First-principles data

Crystal	System	Theory	Remark	E_th (thermochemical, 0 K) [eV]
InF2⁻ + H dissociation channel of electron attachment to an isolated InHF2 molecule	-	r2SCAN-D4//ωB97X-D3(BJ)	not checked against measurements	-0.25
reaction SnCl2(NH2)(g) + e⁻ → SnCl2(g) + NH2⁻(g)	-	CCSD(T)//ωB97X-D3(BJ)	not checked against measurements	0.51
the gas-phase dissociative ionization e⁻ + CuCl(NMe3) → Cu(NMe3) + Cl⁺ + 2 e⁻	-	PBE0-D3(BJ)//ωB97X-D3(BJ)	not checked against measurements	17.89
gas-phase NH3⁺ formation via e⁻ + CoCl2(NH3) → CoCl2 + NH3⁺ + 2e⁻	-	r2SCAN-D4//ωB97X-D3(BJ)	not checked against measurements	11.03
dissociative electron ionisation of an isolated CoCl(CO)3 molecule into Co(CO)3⁺, atomic chlorine and 2 outgoing electrons	-	B2GP-PLYP-D3(BJ)//ωB97X-D3(BJ)	not checked against measurements; a ground state's spin is unsure	10.73
reaction TiF(OH)3(g) + e⁻ → TiF(OH)2(g) + OH⁻(g)	-	r2SCAN-D4//ωB97X-D3(BJ)	not checked against measurements	3.09
InH(OH)⁻ + H dissociation channel of electron attachment to an isolated InH2(OH) molecule	-	B2GP-PLYP-D3(BJ)//ωB97X-D3(BJ)	not checked against measurements	1.14
gas-phase ion-pair formation e⁻ + BF3(SMe2) → BF2(SMe2)⁺ + F⁻ + e⁻	-	r2SCAN-D4//ωB97X-D3(BJ)	not checked against measurements	9.11
the gas-phase dissociative ionization e⁻ + BOF2 → BOF + F⁺ + 2 e⁻	-	CCSD(T)//ωB97X-D3(BJ)	not checked against measurements	20.42
AuCl⁺ + NH3 + 2e⁻ channel in electron ionization of gas-phase AuCl(NH3)	-	B2GP-PLYP-D3(BJ)//ωB97X-D3(BJ)	not checked against measurements	12.42
the gas-phase dissociative electron attachment e⁻ + ScCl2I → ScClI + Cl⁻	-	r2SCAN-D4//ωB97X-D3(BJ)	not checked against measurements	1.63
the gas-phase dissociative ionization e⁻ + Fe(dmbd)(CO)2 → Fe(dmbd)(CO) + CO⁺ + 2 e⁻	dmbd: 2,3-dimethylbutadiene	ωB97M-V//ωB97X-D3(BJ)	not checked against measurements; a ground state's spin is unsure; spin-contaminated	15.36
gas-phase dissociative ionization e⁻ + RhCp(C2H4)2 → RhCp(C2H4) + C2H4⁺ + 2 e⁻	-	ωB97M-V//ωB97X-D3(BJ)	not checked against measurements	11.81
gas-phase CO⁺ formation via e⁻ + CoF(CO)3 → CoF(CO)2 + CO⁺ + 2e⁻	-	ωB97M-V//ωB97X-D3(BJ)	not checked against measurements; a ground state's spin is unsure	15.00
the gas-phase ion-pair formation e⁻ + RuH2(PF3)4 → RuH(PF3)4⁺ + H⁻ + e⁻	-	r2SCAN-D4//ωB97X-D3(BJ)	not checked against measurements	9.73
gas-phase ion-pair formation e⁻ + P(OEt) → P⁻ + OEt⁺ (rearranged) + e⁻	-	ωB97M-V//ωB97X-D3(BJ)	not checked against measurements	8.80
the gas-phase dissociative ionization e⁻ + ZnMe(OMe) → Zn(OMe)⁺ + CH3 + 2 e⁻	-	PBE0-D3(BJ)//ωB97X-D3(BJ)	not checked against measurements	11.54
gas-phase dissociative electron attachment e⁻ + Si(OMe)4 → Si(OMe)3 + OCH3⁻	-	r2SCAN-D4//ωB97X-D3(BJ)	not checked against measurements	3.57
gas-phase DEA channel HOCH2CH2OH + e⁻ → CH2CH2OH⁻ + OH	parent molecule: ethylene glycol	B2GP-PLYP-D3(BJ)//ωB97X-D3(BJ)	not checked against measurements	3.39
gas-phase DEA channel AlH(OH2) + e⁻ → AlH⁻ + H2O	-	PBE0-D3(BJ)//ωB97X-D3(BJ)	not checked against measurements; a structure keeps a stray imaginary mode	0.08
the gas-phase dissociative electron attachment e⁻ + GaCl(OiPr) → Ga(OiPr) + Cl⁻	-	B2GP-PLYP-D3(BJ)//ωB97X-D3(BJ)	not checked against measurements	-1.37
gas-phase ion-pair formation e⁻ + HNEtMe → C2H5⁻ + NHMe⁺ (rearranged) + e⁻	parent molecule: ethylmethylamine	CCSD(T)//ωB97X-D3(BJ)	not checked against measurements	9.63
the gas-phase ion-pair formation e⁻ + IrClBr2 → IrBr2⁺ + Cl⁻ + e⁻	-	r2SCAN-D4//ωB97X-D3(BJ)	not checked against measurements; a ground state's spin is unsure	8.60
Si(NH2)3⁻ + F dissociation channel of electron attachment to an isolated SiF(NH2)3 molecule	-	ωB97M-V//ωB97X-D3(BJ)	not checked against measurements	6.28